At the r²SCAN level, Cu2AuAsSe4 in I-42m shows a DOS at the Fermi level (SOC included) of 0.14 per eV per atom. According to r²SCAN, CHf₄N in I4₁md, no. 109 has a DOS at the Fermi level (SOC included) of 0.43 per eV per atom and a cohesive energy including spin-orbit coupling of 7.13 eV/atom. According to r²SCAN, Pd₂PtY₅ in I4/mcm, no. 140 has a DOS at the Fermi level (SOC included) of 0.96 per eV per atom. According to r2SCAN+rVV10, Cl₄F₂Os in P1̄, no. 2 has a DOS at the Fermi level (SOC included) of 0.35 per eV per atom and a cohesive energy including spin-orbit coupling of 3.19 eV/atom. At the r²SCAN level, BePa₂Pt₄Si₃ in P4̄m2, no. 115 shows a DOS at the Fermi level (SOC included) of 0.58 per eV per atom. According to r²SCAN, AgSnY₂ in P2₁/m, no. 11 has a DOS at the Fermi level (SOC included) of 0.43 per eV per atom. According to r2SCAN+rVV10, BaCaSb4 in Pm has a DOS at the Fermi level (SOC included) of 0.05 per eV per atom. At the r²SCAN level, Ca₂GePtSi₂ in Fmmm, no. 69 shows a DOS at the Fermi level (SOC included) of 0.33 per eV per atom. At the r²SCAN level, La2In3Sn in Pmm2 shows a DOS at the Fermi level (SOC included) of 0.42 per eV per atom. According to r²SCAN, CuO₆Pt₂Rh in Cmmm, no. 65 has a DOS at the Fermi level (SOC included) of 0.37 per eV per atom and a cohesive energy including spin-orbit coupling of 4.33 eV/atom. According to r2SCAN+rVV10, GdLuSb₂ in R3̄m, no. 166 has a DOS at the Fermi level (SOC included) of 0.13 per eV per atom. At the r²SCAN level, ScIr3B in Pm-3m shows a DOS at the Fermi level (SOC included) of 0.43 per eV per atom and a cohesive energy including spin-orbit coupling of 6.54 eV/atom. According to r²SCAN, MoTa₈ in I4/mmm, no. 139 has a DOS at the Fermi level (SOC included) of 1.14 per eV per atom. At the r²SCAN level, FeGa₄IrY₂ in Amm2, no. 38 shows a DOS at the Fermi level (SOC included) of 0.50 per eV per atom. According to r²SCAN, Pt₃Ta in P2₁/m, no. 11 has a DOS at the Fermi level (SOC included) of 0.31 per eV per atom and a cohesive energy including spin-orbit coupling of 6.49 eV/atom. At the r²SCAN level, EuO₆Sr₂U in P2₁/c, no. 14 shows a DOS at the Fermi level (SOC included) of 1.05 per eV per atom. At the r²SCAN level, Ir₂LaZnZr in I4̄m2, no. 119 shows a DOS at the Fermi level (SOC included) of 0.51 per eV per atom and a cohesive energy including spin-orbit coupling of 5.47 eV/atom. According to r²SCAN, AuCaPdSn in F4̄3m, no. 216 has a DOS at the Fermi level (SOC included) of 0.39 per eV per atom. At the r²SCAN level, BaAuSn in P-6m2 shows a DOS at the Fermi level (SOC included) of 0.55 per eV per atom. At the r²SCAN level, Sr2Au3Ge in Pmm2 shows a DOS at the Fermi level (SOC included) of 0.35 per eV per atom. At the r²SCAN level, GaIn₂Ir₂ in Ibam, no. 72 shows a DOS at the Fermi level (SOC included) of 0.36 per eV per atom. According to r²SCAN, AgAu₂Ba₄ in Pnma, no. 62 has a DOS at the Fermi level (SOC included) of 0.62 per eV per atom. According to r²SCAN, ordered Hf₀.₂Zr₀.₈Ru in P4/mmm, no. 123 has a DOS at the Fermi level (SOC included) of 0.26 per eV per atom and a cohesive energy including spin-orbit coupling of 6.64 eV/atom. At the r2SCAN+rVV10 level, AsSeSi₂Th₄ in I4/mmm, no. 139 shows a DOS at the Fermi level (SOC included) of 0.58 per eV per atom. According to r2SCAN+rVV10, Ag₂K₂Te₃ in Cmcm, no. 63 has a DOS at the Fermi level (SOC included) of 0.08 per eV per atom. According to r2SCAN+rVV10, Rb3Np2S7 in Cmmm has a DOS at the Fermi level (SOC included) of 0.22 per eV per atom. At the r²SCAN level, La₂Pd₃Sn₂ in C2/m, no. 12 shows a DOS at the Fermi level (SOC included) of 0.39 per eV per atom. According to r²SCAN, AgPdTe in F4̄3m, no. 216 has a DOS at the Fermi level (SOC included) of 0.48 per eV per atom. At the r2SCAN+rVV10 level, ordered Cs₀.₅K₀.₅Po₂ in P4/mmm, no. 123 shows a DOS at the Fermi level (SOC included) of 0.39 per eV per atom. According to r²SCAN, B₂CU in R3̄m, no. 166 has a DOS at the Fermi level (SOC included) of 0.47 per eV per atom. At the r²SCAN level, Y4Ta2In3C3 in C2/c shows a DOS at the Fermi level (SOC included) of 0.36 per eV per atom. According to r²SCAN, Au2Zn2Sb in I4/mmm has a DOS at the Fermi level (SOC included) of 0.33 per eV per atom.